Simulation summary

[transition-state theory on ωB97M-V//r2SCAN+rVV10 with a CCSD(T) cluster correction] amorphous SiO2 with 4.1 OH per nm², etch step (*O)3Si(OH) + HF(g) + H2O(g) → (*O)2SiF(OH) + *OH + H2O(g) (HF breaking the Si-O back bond, with H2O as the proton's relay), at a site where one Si atom starts bonded to O at 1.59, O at 1.61, O at 1.64, O at 1.65 Å, 1.45 nm² cell (remark: r2SCAN+rVV10 missed its lab check on barriers; one patch of a glass that a learned potential made; one site of one small amorphous model; the surface is metastable, as it has a lower form): log10 of the rate constant (s⁻¹) from the adsorbed state at 25 °C = -5.9, log10 of the rate constant (s⁻¹) from the adsorbed state at 250 °C = 1.4, log10 of the rate constant (s⁻¹) from the adsorbed state at 600 °C = 5.2
[transition-state theory on HSE06-D3(BJ)//r2SCAN+rVV10 with a ωB97M-V cluster correction] Si(110), with one F on each top Si atom, etch step (*Si)SiF3 → *SiF + SiF2(g) (SiF2 leaving; once the site has reacted with 2 F2), 1.25 nm² cell (remark: r2SCAN+rVV10 missed its lab check on barriers): log₁₀[k(25 °C)/s⁻¹] for the barrier-crossing step = -12.3, log₁₀[k(250 °C)/s⁻¹] for the barrier-crossing step = -1.4, log₁₀[k(600 °C)/s⁻¹] for the barrier-crossing step = 4.4
[transition-state theory on HSE06-D3(BJ)//r2SCAN+rVV10] H-covered Si(001)-2×1, with its top layer of Ge, reaction H* + H* → H2(g) (recombinative desorption) with one atom from each of two neighbouring top atoms that aren't dimerised (GeH-H and GeH-H), surface supercell of 2.36 nm² (remark: r2SCAN+rVV10 missed its lab check on barriers; a lower path may exist): base-10 logarithm of the barrier-crossing rate constant in s⁻¹ at 400 °C = -2.0, base-10 logarithm of the barrier-crossing rate constant in s⁻¹ at 600 °C = 1.7, base-10 logarithm of the barrier-crossing rate constant in s⁻¹ at 800 °C = 4.1, base-10 logarithm of the barrier-crossing rate constant in s⁻¹ at 1000 °C = 5.7